Ni(CO)$_{4}$ on the Al/Ni-terminated NiAl(110) surface at an initial Ni adatom coverage of 22.4 nm⁻², 0.94 nm² cell by rev-vdW-DF2 (remark: the surface itself rearranges; an adsorbed state may be short-lived; it may split as it lands) => sum of net atomic Bader charges over the adsorbate -1.02 e, adsorbate-induced work function change 0.36 eV, ω$_{max}$ of the adsorbate (harmonic) 2071 1/cm
SiMe3(NEt2) adsorbed on bare Ru(0001), coverage 0.99 per nm², intact by r²SCAN+rVV10 => adsorbate charge state from Bader charge analysis (net charge, electron gain negative) 0.02 e, work function shift upon adsorption -1.72 eV
AlMe3 adsorbed on α-quartz SiO2(0001) with 9.7 geminal silanols per nm², coverage 0.70 per nm², intact by r²SCAN+rVV10 => adsorbate charge state from Bader charge analysis (net charge, electron gain negative) 0.05 e, VL shift upon adsorption 0.32 eV
Mo(CH3C(CH2)(CH3)N)((CH3)3CN) adsorbed on Mo(111) by rev-vdW-DF2 => sum of net atomic Bader charges over the adsorbate -1.64 e, adsorption-induced work function change at a coverage of one adsorbate per 1.55 nm² -0.61 eV, ω$_{max}$ of the adsorbate (harmonic) 3005 1/cm
CH$_{2}$CHCH adsorbed on the Hf/N termination of HfN(100) by rev-vdW-DF2 => sum of net atomic Bader charges over the adsorbate -1.23 e, adsorption-induced work function change at a coverage of one adsorbate per 1.03 nm² 0.44 eV, ω$_{max}$ of the adsorbate (harmonic) 2965 1/cm
iPrOH adsorbed on bare TiN(100), coverage 0.86 per nm², intact by r²SCAN+rVV10 => adsorbate charge state from Bader charge analysis (net charge, electron gain negative) -0.03 e, work function shift upon adsorption -0.43 eV
RhO(acac) adsorbed on Rh(111), acac: acetylacetonate by rev-vdW-DF2 => sum of net atomic Bader charges over the adsorbate -0.48 e, adsorption-induced work function change at a coverage of one adsorbate per 1.01 nm² -0.98 eV, ω$_{max}$ of the adsorbate (harmonic) 3046 1/cm
iPrOH adsorbed on amorphous Al2O3 with 7.2 OH per nm², coverage 0.90 per nm², intact by r²SCAN+rVV10 (remark: one small patch, and a learned potential made the glass; the surface is metastable, as it has a lower form) => adsorbate charge state from Bader charge analysis (net charge, electron gain negative) 0.00 e, VL shift upon adsorption -0.76 eV